First-principles data

Q: What does DFT (PBEsol) give for Cd(Ag) (next to 6 Ag and 6 Co) in Co5Ag3 in P1 (1/12 substitution)?
A: The substitution energy is -0.2 eV.

Q: What does DFT (PBEsol) give for Ir(Si) in hexagonal CrSi2 (1/18 substitution)?
A: The substitution energy is 1.8 eV.

Q: What does DFT (r2SCAN) give for Sr(Ti) (site 2 of 2) in Ni3Ti-type TiPt3 (1/12 substitution)?
A: The substitution energy is 1.9 eV.

Q: What does r2SCAN+D3(BJ)-ATM give for C(S) in Ag4TeO4S in P2_13 (1/4 substitution)?
A: The substitution energy is 4.2 eV.

Task: estimate the DFT-LDA result for Ag(Cu) in Cu2MnGeSe4 in I-42m (1/8 substitution) (remark: doubtful: it includes the strain energy of another functional's geometry).
Answer: substitution energy 0.4 eV

Q: What does hybrid DFT (HSE06) give for Mg(Cu) in Cs4Cu2SbBi in Amm2 (1/8 substitution) (remark: doubtful: it includes the strain energy of another functional's geometry)?
A: The substitution energy is 0.7 eV.

Task: estimate the hybrid DFT (HSE06) result for Cu substituting for Mn in Hf2MnRh in P4/mmm (1 in 8).
Answer: substitution energy -0.4 eV

Task: estimate the hybrid DFT (HSE06) result for Sc(W) in scheelite CaWO4 (1/8 substitution).
Answer: substitution energy 5.0 eV

Q: What does BLYP give for Cd(Mg) (next to 4 Pt and 4 Rh) in Mg3RhPt2 in P-3m1 (1/24 substitution) (remark: doubtful: it includes the strain energy of another functional's geometry)?
A: The substitution energy is 1.2 eV.

Task: estimate the DFT (r2SCAN) result for Ni(Ag) (5-fold site) in Ag2HPO4 in P3_112 (1/6 substitution).
Answer: substitution energy 0.2 eV

Q: What does rSCAN give for Ge(Sn) (6-fold site) in CaSn2O4 in Imma (1/8 substitution) (remark: doubtful: it includes the strain energy of another functional's geometry)?
A: The substitution energy is 0.2 eV.

Q: What does DFT (PBEsol) give for S(O) (3-fold site) in PdAgO3 in Cmmm (1/18 substitution)?
A: The substitution energy is 1.0 eV.

Q: What does r2SCAN+rVV10 give for N(O) (3-fold site) in beta-CoSO4 (1/32 substitution) (remark: not the ground state)?
A: The substitution energy is 4.0 eV.

Q: What does N12 give for Cd(Cu) in AgCu2O4 in C2/c (1/8 substitution) (remark: doubtful: it includes the strain energy of another functional's geometry)?
A: The substitution energy is 0.2 eV.

Q: What does hybrid DFT (HSE06) give for Sc(Mg) (4-fold site) in Mg3BN3 in P4/mmm (1/24 substitution)?
A: The substitution energy is -1.6 eV.

Q: What does r2SCAN+SOC give for Ge(In) in BaAuZnIn in R3m (1/8 substitution) (remark: doubtful: it includes the strain energy of another functional's geometry)?
A: The substitution energy is 0.3 eV.

Task: estimate the DFT (PBEsol) result for Bi(Si) in Cu2SiSe3 in Cmc2_1 (1/6 substitution).
Answer: substitution energy 1.1 eV

Task: estimate the DFT (PBEsol) result for La(Ca) in CaAu2Al in P6_3/mmc (1/8 substitution).
Answer: substitution energy -0.1 eV

Q: What does DFT (PBEsol) give for Te(S) in K2Na2SSe in P4mm (1/4 substitution)?
A: The substitution energy is 0.5 eV.

Task: estimate the hybrid DFT (HSE06) result for Sn(In) (site 3 of 3) in In3AlP2Sb2 in Pm (1/12 substitution) (remark: doubtful: it includes the strain energy of another functional's geometry).
Answer: substitution energy 1.3 eV

Q: What does PET-MAD-S 1.6 (machine-learned potential) give for As(Ge) in ordered Sn0.125Ge0.125Si0.75 in P3m1 (1/4 substitution)?
A: The substitution energy is 0.2 eV.

Task: estimate the SOGGA result for Au substituting for Ir (site 2 of 2) in WFeIr6 in P4/mmm (1 in 24) (remark: doubtful: it includes the strain energy of another functional's geometry).
Answer: substitution energy 1.1 eV

Q: What does DFT-LDA give for Mo substituting for Cr in HfZrCr4 in F-43m (1 in 16)?
A: The substitution energy is 0.0 eV.

Task: estimate the WC result for Ru(Pd) (next to 6 Ge, 2 Ni and 2 Pt) in PtPd2Ni5Ge8 in Pm (1/4 substitution) (remark: doubtful: it includes the strain energy of another functional's geometry).
Answer: substitution energy 0.5 eV

Task: estimate the DFT-LDA result for Bi(Sb) in CsKAgSb in P2_1/m (1/8 substitution) (remark: doubtful: it includes the strain energy of another functional's geometry).
Answer: substitution energy 0.3 eV

Task: estimate the DFT (r2SCAN) result for In substituting for Ir in FeIr3 in Pm-3m (1 in 24).
Answer: substitution energy 0.4 eV

Task: estimate the DFT (PBEsol) result for S(Te) (site 2 of 5) in SnGe7Se3Te5 in Pm (1/10 substitution).
Answer: substitution energy -0.3 eV

Q: What does hybrid DFT (HSE06) give for Si substituting for Ga (site 2 of 4) in Ga4Al2P3Sb3 in P3m1 (1 in 12) (remark: doubtful)?
A: The substitution energy is 1.4 eV.

Task: estimate the DFT (r2SCAN) result for Au(Bi) in eulytite (Bi4Si3O12) (1/8 substitution).
Answer: substitution energy 5.3 eV

Task: estimate the SevenNet-0 (machine-learned potential) result for vanadium incorporated on the silicon sublattice in orthorhombic ZnSiN2 in Pna2_1 (1/8 substitution).
Answer: substitution energy 1.8 eV

Q: What does DFT (r2SCAN) give for Cd(Ga) in NaCl-type GaTe (1/16 substitution)?
A: The substitution energy is -0.3 eV.

Q: What does DFT (PBEsol) give for Sb(Cu) in Cu (1/27 substitution) (remark: doubtful)?
A: The substitution energy is 0.7 eV.